DFT results

When Ga<sub>As</sub>–V<sub>As</sub> in GaAs (charge state +1) is calculated with r²SCAN, the Bader charge on a single As atom at 6.5 Å from the defect centre is -0.65 e.
When a surface As atom (bonded to 2 Ga and In, and to Si of the adsorbate; 0.5 Å below the adsorbate-free surface's top heavy atom) beside reacted SiCl4 (split into Cl3Si (on As) and Cl (on Ga)) on pristine In<sub>0.5</sub>Ga<sub>0.5</sub>As(110) (coverage 0.69 × 10¹⁴ cm⁻²) is calculated with r2SCAN on r2SCAN+rVV10 geometries (remark: the alloy is an ordered stand-in; other products may be lower), the ground-state q<sub>Bader</sub>(As) is -0.79 e and the atoms-in-molecules (AIM) charge on As with the core vacancy present and its charge counted is -0.94 e.